Simulation summary

[PBE] SeSi3O8 in C2 (remark: doubtful): hole effective mass (harmonic mean over directions) = 2.752 m_e
[AM05] Sn3SiO8 in Pmmm, orthorhombic: hole effective mass (harmonic mean over directions) = 1.822 m_e